Calculated properties

gaseous Mo(iPrCp)H⁺, quartet, cation of: hydrido(isopropylcyclopentadienyl)molybdenum by ωB97X-D3(BJ) (remark: a ground state's spin is unsure) => minimum Mo–C distance between central atom and ligand 2.225 Å, longest Mo(center)–C(ligand) distance 2.351 Å, Mo–H distance (center to ligand) 1.724 Å, H-Mo-iPrCp angle 123 degrees
gaseous Mo(C6H6)(CO)3 by PBE0-D3(BJ) => r$_{min}$(Mo–C), centre to ligand 1.970 Å, longest Mo-C bond length, centre to ligand 2.340 Å, IAO charge on the central Mo 0.34 e, Bader charge of the central Mo atom 1.20 e
gaseous Mo(MeCp)(CO)2, name: dicarbonyl(methylcyclopentadienyl)molybdenum by ωB97X-D3(BJ) => minimum Mo–C distance between central atom and ligand 1.963 Å, longest Mo(center)–C(ligand) distance 2.361 Å, θ(C–Mo–C) 82 °, smallest C-Mo-MeCp angle 121 degrees, largest C-Mo-MeCp angle 122 degrees
gaseous MoCpCl⁻, doublet, anion of: chloro(cyclopentadienyl)molybdenum by ωB97X-D3(BJ) => minimum Mo–C distance between central atom and ligand 2.165 Å, longest Mo(center)–C(ligand) distance 2.309 Å, molybdenum–chlorine distance 2.351 Å, chlorine–molybdenum–cyclopentadienyl angle 176 °
gaseous Mo(MeCp)2⁻, doublet, anion of: bis(methylcyclopentadienyl)molybdenum by ωB97X-D3(BJ) => minimum Mo–C distance between central atom and ligand 2.242 Å, longest Mo(center)–C(ligand) distance 2.252 Å, MeCp-Mo-MeCp angle 179 degrees
gaseous Mo(iPrCp)2, name: bis(isopropylcyclopentadienyl)molybdenum by ωB97X-D3(BJ) => minimum Mo–C distance between central atom and ligand 2.238 Å, longest Mo(center)–C(ligand) distance 2.351 Å, iPrCp-Mo-iPrCp angle 176 degrees
gaseous Mo(C4H6)(CO), name: (butadiene)(carbonyl)molybdenum by ωB97X-D3(BJ) => minimum Mo–C distance between central atom and ligand 1.897 Å, longest Mo(center)–C(ligand) distance 2.186 Å, C-Mo-C4H6 angle 102 degrees
gaseous MoMe(CO), name: carbonyl(methyl)molybdenum by ωB97X-D3(BJ) => minimum Mo–C distance between central atom and ligand 2.153 Å, longest Mo(center)–C(ligand) distance 2.181 Å, θ(C–Mo–C) 180 °
gaseous Mo(allyl)2⁻, quartet, anion of: bis(allyl)molybdenum by ωB97X-D3(BJ) (remark: a ground state's spin is unsure) => minimum Mo–C distance between central atom and ligand 2.202 Å, longest Mo(center)–C(ligand) distance 2.309 Å, allyl-Mo-allyl angle 180 degrees
gaseous Mo(CO)3(NH3)⁺, doublet, cation of: amminetricarbonylmolybdenum by ωB97X-D3(BJ) => minimum Mo–C distance between central atom and ligand 1.953 Å, longest Mo(center)–C(ligand) distance 2.064 Å, molybdenum–nitrogen distance 2.271 Å, narrowest C–Mo–C angle 80 °, widest C–Mo–C angle 88 °, minimum C-Mo-N angle 98 °
gaseous Mo(CO)3(PMe3)⁺, doublet, cation of: tricarbonyl(trimethylphosphine)molybdenum by ωB97X-D3(BJ) => minimum Mo–C distance between central atom and ligand 1.985 Å, longest Mo(center)–C(ligand) distance 2.059 Å, molybdenum–phosphorus distance 2.389 Å, narrowest C–Mo–C angle 90 °, widest C–Mo–C angle 179 °, minimum C-Mo-P angle 85 °
gaseous Mo(C2Me2)(CO)4⁻, doublet, anion of: (2-butyne)tetracarbonylmolybdenum by ωB97X-D3(BJ) => minimum Mo–C distance between central atom and ligand 1.997 Å, longest Mo(center)–C(ligand) distance 2.123 Å, narrowest C–Mo–C angle 83 °, widest C–Mo–C angle 149 °, smallest C-Mo-C2Me2 angle 105 degrees, largest C-Mo-C2Me2 angle 117 degrees